Simulation summary

## CdHgSe3Zn [P1, No. 1], gallium at the mercury position (site 2 of 2), 1 out of 4
DFT (r2SCAN) results
length of lattice vector a: 4.223 Å
lattice parameter b: 6.895 Å
lattice constant c: 11.26 Å
average distance from the dopant site to its 4 nearest neighbors: 2.523 Å
volume change per atom: -0.444 %

## SnBiSe [P3m1]
r2SCAN+rVV10 results
length of lattice vector a: 4.312 Å
lattice constant c: 11.25 Å

## ordered W0.25Mo0.75SSe [Imm2, No. 44], vanadium at the molybdenum position (next to 3 S and 3 Se), 1 out of 6
r2SCAN+rVV10 results
length of lattice vector a: 3.248 Å
lattice parameter b: 25.41 Å
lattice constant c: 5.616 Å
average distance from the dopant site to its 6 nearest neighbors: 2.413 Å
volume change per atom: -0.892 %

## Ga2HgPo4 [I-4, No. 82], lead at the gallium position (site 1 of 2), 1 out of 10
DFT (r2SCAN) results
length of lattice vector a: 6.417 Å
lattice constant c: 12.35 Å
average distance from the dopant site to its 4 nearest neighbors: 3.075 Å
volume change per atom: 2.123 %

## Co2Ni3Si10 [I4/mmm, No. 139], germanium at the silicon position (site 1 of 3), 5% Ge doping
DFT (r2SCAN) results
length of lattice vector a: 3.786 Å
lattice constant c: 26.75 Å
average distance from the dopant site to its 10 nearest neighbors: 2.553 Å
volume change per atom: 0.755 %

## L12 TiAl3 [Pm-3m], Au substituting for Al, 1 in 24
DFT (r2SCAN) results
length of lattice vector a: 3.958 Å
average distance from the dopant site to its 12 nearest neighbors: 2.806 Å
volume change per atom: 0.109 %

## CaCu2Ga2Sc [P-3m1, No. 164]
DFT (r2SCAN) results
length of lattice vector a: 4.304 Å
lattice constant c: 6.906 Å

## 1T-hafnium disulphide [P-3m1, No. 164], chromium at the hafnium position, 1 out of 9
r2SCAN+rVV10 results
length of lattice vector a: 3.610 Å
lattice constant c: 5.759 Å
average distance from the dopant site to its 6 nearest neighbors: 2.451 Å
volume change per atom: -3.159 %

## GST124 (GeSb2Te4) [R3m, No. 160], ruthenium at the germanium position, 1 out of 4
r2SCAN+rVV10 results
length of lattice vector a: 4.167 Å
average distance from the dopant site to its 3 nearest neighbors: 2.720 Å
volume change per atom: -2.844 %

## AlBGaN3 [Cc, No. 9]
hybrid DFT (HSE06) results
length of lattice vector a: 8.827 Å
lattice parameter b: 5.109 Å
lattice constant c: 5.565 Å

## N2Si [Pa-3, No. 205], molybdenum at the silicon position, 1 out of 16
hybrid DFT (HSE06) results
length of lattice vector a: 4.461 Å
average distance from the dopant site to its 6 nearest neighbors: 2.031 Å
volume change per atom: 2.743 %

## Mo5Sb4 [I4/m, No. 87], silicon at the antimony position, 1 out of 12
DFT (r2SCAN) results
length of lattice vector a: 10.11 Å
lattice constant c: 3.417 Å
average distance from the dopant site to its 6 nearest neighbors: 2.605 Å
volume change per atom: -2.001 %

## Ga2La6NO [I4/mmm, No. 139], cerium at the lanthanum position, 1 out of 18
DFT-PBEsol results
length of lattice vector a: 7.024 Å
lattice constant c: 9.873 Å
average distance from the dopant site to its 2 nearest neighbors: 2.397 Å
volume change per atom: -0.615 %

## BiSb3Te3 [C2/m, No. 12], selenium at the tellurium position (next to 3 Bi and 3 Sb), 1 out of 18
r2SCAN+D3(BJ) results
length of lattice vector a: 7.496 Å
lattice parameter b: 4.327 Å
lattice constant c: 28.29 Å
average distance from the dopant site to its 6 nearest neighbors: 3.117 Å
volume change per atom: -0.608 %

## GeHfRu2 [Fm-3m, No. 225]
DFT (r2SCAN) results
length of lattice vector a: 6.215 Å
density: 12.54 g/cm3
mean nearest-neighbor separation: 2.691 Å
min. internuclear distance: 2.691 Å

## La3Ru2Sn7 [P2/m, No. 10]
DFT-PBEsol results
length of lattice vector a: 4.678 Å
lattice parameter b: 4.642 Å
lattice constant c: 14.06 Å

## Ba2O6ReZn [Fm-3m, No. 225], strontium at the barium position, 1 out of 8
DFT (r2SCAN) results
length of lattice vector a: 8.078 Å
average distance from the dopant site to its 12 nearest neighbors: 2.824 Å
volume change per atom: -0.807 %

## IrNb [Pmma, No. 51]
DFT-PBEsol results
length of lattice vector a: 13.65 Å
lattice parameter b: 2.840 Å
lattice constant c: 4.819 Å
density: 15.20 g/cm3
mean nearest-neighbor separation: 2.755 Å
min. internuclear distance: 2.747 Å
experiment: IrNb (L1_0, P4/mmm): density 15.2 g/cm³

## Mg2ZrRh [F-43m], In substituting for Mg (next to 4 Mg and 4 Zr), 1 in 16
DFT (r2SCAN) results
length of lattice vector a: 6.616 Å
average distance from the dopant site to its 8 nearest neighbors: 2.893 Å
volume change per atom: 0.354 %

## Nb4Si5Ta2 [C2/c, No. 15], zirconium at the tantalum position, 1 out of 8
DFT (r2SCAN) results
length of lattice vector a: 9.480 Å
lattice parameter b: 16.78 Å
lattice constant c: 5.227 Å
average distance from the dopant site to its 8 nearest neighbors: 2.677 Å
volume change per atom: 0.697 %

## In2YZn [P4/mmm, No. 123], scandium at the yttrium position, 1 out of 8
DFT (r2SCAN) results
length of lattice vector a: 4.453 Å
lattice constant c: 4.464 Å
average distance from the dopant site to its 12 nearest neighbors: 3.096 Å
volume change per atom: -1.185 %

## monoclinic AgCNS, boron at the carbon position, 1 out of 8
DFT-PBEsol results
length of lattice vector a: 9.159 Å
lattice parameter b: 7.751 Å
lattice constant c: 7.747 Å
average nearest-neighbor distance at the doped site: 1.273 Å
volume change per atom: -1.606 %

## Hf3Si2, (101)-cut slab, ≈8-Å-thick layer
DFT-PBEsol results
length of lattice vector a: 6.979 Å
lattice parameter b: 7.855 Å
mean nearest-neighbor separation: 2.595 Å
vertical height h between the lowest and highest atoms: 7.164 Å

## Ru9Sb8Zn7 [Fm-3m, No. 225], indium at the zinc position (8-fold site), 1 out of 7
DFT (r2SCAN) results
length of lattice vector a: 12.00 Å
average distance from the dopant site to its 8 nearest neighbors: 2.611 Å
volume change per atom: 2.335 %